LDA (VWN) gives Pb3SiO8 (C2/m, #12) a calculated band gap of 0.00 eV.